Simulation summary

DFT-r2SCAN predicts that Ta5Nb4Ni28 (C2/m, No. 12) has a volume of 12.0 Å³ per atom.

DFT-r2SCAN predicts that the (21-30) surface of ZrTi2 (P6/mmm, No. 191) has a surface energy of 2.05 J/m².

DD-r2SCANH predicts that rutile TiO2 (P4_2/mnm, No. 136) has a calculated band gap of 3.46 eV. When it is measured, the band gap is 3.09 eV (rutile, catalyst powder, 3 m2/g).

Boltzmann equation in PET-MAD, on a structure that the potential relaxed and DFT didn't gives zincblende MgSe (F-43m, No. 216) (temperature: 300) a mean lattice thermal conductivity at 300 K by the Boltzmann equation in a learned potential of 24.83 W/(m K), a lattice thermal conductivity in its best direction at 300 K by the Boltzmann equation in a learned potential of 24.83 W/(m K), a lattice thermal conductivity in its worst direction at 300 K by the Boltzmann equation in a learned potential of 24.83 W/(m K), a ratio of the best direction's lattice thermal conductivity to the worst's at 300 K by the Boltzmann equation in a learned potential of 1.00, a mean lattice thermal conductivity with one isotope of each element at 300 K by the Boltzmann equation in a learned potential of 27.67 W/(m K) and a mean width of the phonons, as a share of their frequency, at 300 K by the Boltzmann equation in a learned potential of 0.68 %.

r2SCAN+rVV10 predicts that W2AlB2 (P4/mbm, No. 127) has a shear modulus of 178 GPa and a Young's modulus of 448 GPa.

r2SCAN, for the best-conducting or the mean polarisation gives AlTa3N4 (Pm-3m) (remark: above a zero of ε1 at 4.10 eV that is too damped to count) an energy of the lowest plasmon for the best-conducting or the mean polarisation of 16.00 eV.

DFT-PBEsol predicts that the (110) surface of ScTiRu2 (Fm-3m, No. 225) has a surface energy of 2.40 J/m².

DFT-PBEsol gives the (311) surface of TiMoRu2 (Fm-3m, No. 225) a surface energy of 2.50 J/m².

r2SCAN's bands fitted to HSE06's (with spin-orbit coupling) gives LiInSb4 (Pnma, No. 62) (temperature: 600, bands: hse06, carriers: electrons, doping: 19) a band gap of the bands used, in HSE06 with spin-orbit coupling of 0.60 eV.

r2SCAN+rVV10, from the optical spectrum gives Bi3SiS6 (Cmc2_1, No. 36) a plasma energy of the free electrons of 1.63 eV.

HSE06, on the structure from r2SCAN predicts that GdB3O6 (P-6c2, No. 188) has an electronic permittivity of 2.20.

DFT-r2SCAN predicts that TbTeF (P2_13, No. 198) has a density of 7.50 g/cm³ and an energy above competing phases of 75 meV/atom.